First-principles data

a-InGaZnO (In:Ga:Zn = 2:1:2), O atom (of a hydroxyl; neighbours Ga at 2.10 Å (which has 5 O), Zn at 2.14 Å (5 O), In at 2.19 Å (6 O); H at 0.971 Å; 0.97 Å from the defect) at interstitial H (charge -1; as a hydroxyl; nearest metals Ga at 2.3 Å, Ga at 2.5 Å, Ga at 2.6 Å, Zn at 2.6 Å and In at 2.6 Å) | HSE06 ΔSCF on r2SCAN geometries (remark: a learned potential made the glass; metals trap two of the electrons, and in HSE06 such forms are almost never as stable as charge +1; includes a lasting rearrangement of the glass; without the cell's charged background, about 0.2 eV higher per unit of positive charge) | core-level O 1s binding-energy shift (relative to its element's mean in the defect-free film) 1.33 eV
solid Ag3(C5HF6N2)3 (C5HF6N2 has SMILES FC(F)(F)c1cc(C(F)(F)F)[n-]n1), molecular crystal, space group P-1, 2 formula units per primitive cell, an ordered model of a disordered crystal | r2SCAN+rVV10//rev-vdW-DF2 (remark: the same calculation in rev-vdW-DF2 missed its lab check on differences between like compounds; melting and decomposition are ignored; a very soft mode may overstate the entropy and pressure) | log10 of the vapor pressure in Pa (25 °C) -15.6 | log10 of the vapor pressure in Pa (100 °C) -8.1 | log10 of the vapor pressure in Pa (150 °C) -4.6 | log10 of the vapor pressure in Pa (200 °C) -1.8 | sublimation temperature at a vapor pressure of 1 Torr 571 K
gaseous Mo(SiH3)2I4 | ωB97X-D3(BJ) (remark: a species has a lower, rearranged form) | dipole moment 0.57 D
amorphous In-Ga oxide (In:Ga = 3:1), In atom (bonded to 6 O at 2.12 to 2.52 Å), defect-free, quenched sample 8 | DFT (r2SCAN) (remark: such values missed their lab check, which had only other elements; a learned potential made the glass) | quadrupole coupling C_Q of ¹¹⁵In 258 MHz | field-gradient asymmetry η 0.11